DFT results

LiCl (No. 223) by DFT-PBE → volumetric mass density 1.35 g/cm³, cohesive energy E_c 3.36 eV atom⁻¹ [measured: LiCl (Fm-3m): cohesive energy 689.66 kJ/mol (298 K); LiCl (rock salt, Fm-3m): density 2.068 g/cm³ (295 K, X-ray density)]
InMo₃Te₃ (No. 176) by r2SCAN+rVV10 → mean atomic volume 25 Å³/atom
KMn(CO₃)F (No. 188) by DFT (r2SCAN) → largest site-resolved magnetic moment 4.16 μ_B, saturation magnetisation μ_0M_s 0.00 T, magnetic energy difference ΔE = E_other − E_FM (lowest-energy other order) -23 meV per magnetic atom
FeTeSe (No. 198) by DFT (r2SCAN) → largest site-resolved magnetic moment 3.25 μ_B, saturation magnetisation μ_0M_s 0.00 T, magnetic energy difference ΔE = E_other − E_FM (lowest-energy other order) -43 meV per magnetic atom
CsCuF₄ (No. 129) by DFT (r2SCAN) → ΔH_f -2.2 eV atom⁻¹
La₃(CN₂)₄I (No. 11) by r2SCAN+rVV10 → volumetric mass density 4.58 g/cm³, cohesive energy E_c 6.23 eV atom⁻¹
YCl3 (C2/m) by DFT-PBE → calculated bandgap energy 5.0 eV
IrZnGa₂ (No. 136) by DFT-PBE → ΔH_f -0.4 eV atom⁻¹